Calculated properties

r2SCAN+rVV10 on rescaled r2SCAN geometries gives Cl trapped at a vacancy of Nb in trigonal niobium subnitride (Nb2N) (P-31m) (remark: not checked against measurements; the lowest interstitial has a host atom off its site, which may take a high barrier to reach; in the undisturbed crystal it would dissolve less, bind to vacancies more strongly and perhaps move faster) a log10 of the vacancy concentration per host atom required to trap 50% of the Cl at 100 °C of -53.1, a log10 of the vacancy concentration per host atom required to trap 50% of the Cl at 400 °C of -29.6 and a log10 of the vacancy concentration per host atom required to trap 50% of the Cl at 800 °C of -18.7.
RPBE on rescaled r2SCAN geometries predicts that Cl trapped at a vacancy of Si in hexagonal dipalladium silicide (Pd2Si) (P-62m) (lowest-energy Si site) (remark: not checked against measurements) has a log10 of the vacancy concentration per host atom required to trap 50% of the Cl at 100 °C of -28.1, a log10 of the vacancy concentration per host atom required to trap 50% of the Cl at 400 °C of -15.8 and a log10 of the vacancy concentration per host atom required to trap 50% of the Cl at 800 °C of -10.1.